DFT results

Compound & Space group & Method & Debye temperature ΘD from the average sound velocity [K] \\
\hline
CuRh2Hf & P4/mmm & DFT (PBEsol) & 368.8 \\
Ta3ZrO6 & R-3 & DFT (PBEsol) & 376.6 \\
Cs2TeN2 & R-3m & DFT (PBEsol) & 130.5 \\
NaCsS & P-6m2 & DFT (PBEsol) & 183.6 \\
Cs6OPo2 & P-3m1 & DFT (PBEsol) & 108.8 \\
Zn3SeTe2 & Cc & DFT (PBEsol) & 238.6 \\
CuScSe2 & P-42_1m & HSE06 hybrid DFT & 315.3 \\
CdRbP & P4/nmm & optPBE-vdW & 202.6 \\
NbSi3CGe3 & Pmm2 & GFN1-xTB (tight binding) & 289.5 \\
BiLi3Se4 & Cmmm & DFT (PBEsol) & 237.8 \\
W2NbHfC4 & Pmm2 & DFT (PBEsol) & 583.8 \\
Cd3BeSeTe3 & P3m1 & DFT (PBEsol) & 184.0 \\
ZrSc2Ba3S9 & P-3m1 & DFT (PBEsol) & 308.2 \\
In3Ti & I4/mmm & DFT (PBEsol) & 295.4 \\
InPtMg & F-43m & DFT (PBEsol) & 200.5 \\
GaCuPtLa & R3m & DFT (PBEsol) & 213.4 \\
B5N4As & Imm2 & PET-OMat-S (machine-learned potential) & 1351 \\
GaAuS2 & Cc & r2SCAN meta-GGA & 204.1 \\
Ga2InP2Sb & Cm & PET-OMAD-S (machine-learned potential) & 291.7 \\
Al3TaNi2 & Cmmm & DFT (PBEsol) & 446.6 \\
Zn2CsRbAs2 & P-3m1 & DFT-LDA & 245.8 \\
BaSr3AsBiO & I4mm & SevenNet-l3i5 (machine-learned potential) & 195.2 \\
SnSrSSe & Pmm2 & DFT (PBEsol) & 235.5 \\
CdLi2I4 & P-42m & DFT (PBEsol) & 110.7 \\